Computed values

α-cristobalite SiO2(101) with 4.9 single silanols per nm², etch step (*O)2ZrF2 + HF(g) + H2O(g) → (*O)ZrF3···*OH + H2O(g) (HF adding across the Zr-O back bond, with H2O as the proton's relay; once the site has reacted with 1 HF; Zr in place of the reacting Si atom; the site also has a dative bond to *OH), 1.63 nm² cell; RPBE//r2SCAN+rVV10 (remark: r2SCAN+rVV10 missed its lab check on barriers); ΔE$_{TS}$ vs. isolated reactants: -0.72 eV
amorphous HfO$_{2}$ with 6.7×10¹⁴ OH/cm², reaction O-H* + Hf(NMe2)4 → O-Hf(NMe2)3* + HNMe2 (Hf(NMe2)4 = tetrakis(dimethylamido)hafnium) at a full inhibitor layer of ethanethiol (bound by EtSH + OH* → C2H5S* + H2O; 3.3 per nm²), simulation cell cross-section 1.19 nm²; rev-vdW-DF2//r2SCAN+rVV10 (remark: not checked against measurements; from a constrained structure, not a true saddle; one patch of a glass that a learned potential made); saddle-point energy relative to the isolated reactants: 0.47 eV; E$_{TS}$ − E$_{IS}$, with the adsorbed state as initial state (IS): 1.15 eV; transition-state destabilization by the inhibitor (positive if raised), inhibited minus uninhibited surface at their respective best sites: 2.14 eV